Calculated properties

Within GGA-PBEsol, the solute Al on the (111) surface of Rh [Fm-3m] (unreconstructed, with the B step (close-packed, with a triangular microfacet), on the vicinal (332) surface with terraces 12.3 Å wide, one Al per 8.0 Å of step, relative to Al in place of a top-layer Rh atom in the terrace's middle) (remark: not checked against measurements) is found to have a site energy (in place of a step-edge Rh atom) of -0.21 eV, a site energy (in place of a top-layer Rh atom at the step's foot) of 0.23 eV, a site energy (attached to the step as an adatom, with the extra Rh atom at the bulk's energy) of 0.27 eV and a site energy (as an adatom on the terrace, with the extra Rh atom at the bulk's energy) of 1.20 eV.

Interstitial He at the coherent twin boundary on (111) in boron monoarsenide (BAs) [F-43m] (a rotation twin, charge 0, relative to its lowest site in the bulk) was studied in HSE06 on r²SCAN geometries (VASP) (remark: not checked against measurements), where its site energy (0.1 Å from the fault's middle towards the anion face, beside 3 B and 3 As) equals -0.414 eV.

Ir on Ag's site at the coherent twin boundary on (111) in elemental silver (Ag) [Fm-3m] (relative to its site in the bulk) was studied in RPBE on rescaled r²SCAN geometries (VASP) (remark: not checked against measurements), where its site energy (0.0 Å from the fault's middle, in hexagonal stacking) equals 0.024 eV and its site energy (2.4 Å from the fault's middle, in cubic stacking) equals 0.017 eV.

Within HSE06 on r²SCAN geometries (VASP), O on Si's site at the intrinsic stacking fault on (111) in carborundum (SiC) [F-43m] (charge 0, relative to its site in the bulk) (remark: not checked against measurements) is found to have a site energy (0.3 Å from the fault's middle towards the cation face, in hexagonal stacking) of -0.018 eV and a site energy (2.2 Å from the fault's middle towards the anion face, in hexagonal stacking) of 0.019 eV.